Calculated properties

HgCeRbO3 (Amm2, no. 38) | r2SCAN | crystallographic density D_x: 6.93 g/cm3 | energy above the convex hull of competing phases: 54 meV/atom | E_coh: 4.57 eV atom⁻¹ | DOS at E_F: 0.37 per eV per atom